Simulation summary

formula & system & method & remark & initial-state Zn 1s binding-energy shift (relative to its element's mean in the defect-free film) [eV] & initial-state Zn 1s binding-energy shift (relative to the same atom without the defect) [eV] \\
\hline
a-InGaZnO$_4$ at a low density of 5.24 g/cm³ & Zn atom (bonded to 3 O; to 4 O without the defect; 3.83 Å from the defect) at an O vacancy (charge 0; the missing O was bonded to 1 In and 2 Zn; nearest metals Zn at 1.6 Å, In at 1.8 Å, Zn at 2.1 Å, Zn at 3.8 Å and In at 4.0 Å) & r2SCAN & not checked against measurements; a learned potential made the glass; with the core hole its sign may differ & 0.49 & 0.49 \\